DFT results

Within r2SCAN, tetragonal Lu$_{2}$Au$_{2}$In (space group P4/mbm, No. 127) (remark: not checked against measurements; the lattice has imaginary phonons at 295 K in one or more functionals) is found to have a Lu-s fraction of the projected DOS at the Fermi energy of 6 %, a PDOS_Lu-p(E$_{F}$)/ΣPDOS(E$_{F}$) of 3 %, a Lu-d fraction of the projected DOS at the Fermi energy of 56 %, an Au-s fraction of the projected DOS at the Fermi energy of 2 %, a PDOS_Au-p(E$_{F}$)/ΣPDOS(E$_{F}$) of 8 % and an Au-d fraction of the projected DOS at the Fermi energy of 6 %.

Within r2SCAN, tetragonal YPt$_{2}$Si$_{2}$ (space group I4/mmm, No. 139) (remark: not checked against measurements; the lattice has imaginary phonons at 295 K in one or more functionals) is found to have a Si-s fraction of the projected DOS at the Fermi energy of 3 %, a PDOS_Si-p(E$_{F}$)/ΣPDOS(E$_{F}$) of 25 % and a Si-d fraction of the projected DOS at the Fermi energy of 1 %.

Within r2SCAN, alpha-WB (space group I41/amd) (remark: not checked against measurements) is found to have a W-s fraction of the projected DOS at the Fermi energy of 1 %, a PDOS_W-p(E$_{F}$)/ΣPDOS(E$_{F}$) of 1 %, a W-d fraction of the projected DOS at the Fermi energy of 85 %, a B-s fraction of the projected DOS at the Fermi energy of 1 % and a PDOS_B-p(E$_{F}$)/ΣPDOS(E$_{F}$) of 13 %.